{"formula": "amorphous In-Ga mixed oxide with a molar In-to-Ga ratio of 1:2", "case": "H atom (neighbours Ga at 1.52 Å (which has 3 O); nearest O at 2.38 and 2.56 Å) at interstitial H (charge -1; as H on metal; nearest metals Ga at 1.5 Å, Ga at 2.8 Å, Ga at 3.0 Å, Ga at 3.3 Å and In at 3.4 Å)", "xc": "HSE06 on r2SCAN geometries", "remark": "such values missed their lab check, which had only other elements; a learned potential made the glass; usually not the lowest form at this charge", "²H NMR quadrupolar coupling parameter C_Q [MHz]": 0.088, "electric-field-gradient (EFG) asymmetry η": 0.02}